| Compound | Symmetry | System | Method | Remark | Result |
|---|---|---|---|---|---|
| Zn3Te2O | Cmc21 | - | r2SCAN meta-GGA | - | volume 21 A^3/atom |
| SrPdAuSi2 | I-4m2 | under uniaxial strain of +2.4% in the [110] direction | HSE06 hybrid DFT | - | lowest q = 0 optical phonon frequency ν_opt (minus sign if imaginary) 47.13 cm^-1 |
| ordered Sn0.4Ge0.2Si0.4 | R-3m | - | GFN1-xTB (tight binding) | without LO-TO splitting | highest phonon wavenumber at q = 0 (without LO–TO splitting) 390 cm^-1 |
| Ca2AuO2Cl | R-3m | - | v2-sregTM | doubtful | directionally averaged hole effective mass (harmonic mean) 7.341 m_0 |
| ordered AlP0.8As0.2 | I-4m2 | under 3 GPa pressure | r2SCAN meta-GGA | without LO-TO splitting | highest phonon wavenumber at q = 0 (without LO–TO splitting) 495 cm^-1 |
| GaAlNAs | R3m | in the GaAlNP lattice | r2SCAN meta-GGA | - | lowest q = 0 optical phonon frequency ν_opt (minus sign if imaginary) 52.17 cm^-1 |
| Ti6AgTe2 | P-62m | - | HSE06 hybrid DFT | - | computed band gap Eg 0.0 eV |
| MgCN2 | C2/m | - | r2SCAN meta-GGA | - | K0 109 GPa |
| Ag3AuSn | Cm | - | r2SCAN meta-GGA | - | computed band gap Eg 0.0 eV |
| BeZn4Se2Te3 | Cm | at 1 GPa | evGW0@r2SCAN | - | computed band gap Eg 2.7 eV |
| GaSb4As5 | Cm | - | PET-MAD-S 1.6 (machine-learned potential) | without LO-TO splitting | highest phonon wavenumber at q = 0 (without LO–TO splitting) 272 cm^-1 |
| Y3Sb2Te | P-3m1 | - | SevenNet-0 (machine-learned potential) | - | G_VRH 18.99 GPa; VRH-averaged elastic modulus E 51.47 GPa; C11 82.66 GPa; C12 39.27 GPa; C13 53.79 GPa; C33 73.82 GPa |